At the HSE06 hybrid DFT level, YNb4S8 in P6_3/mmc shows a calculated band gap of 0.00 eV.
According to r2SCAN meta-GGA, LaPtAgAl2 in P4/nmm has a calculated band gap of 0.00 eV.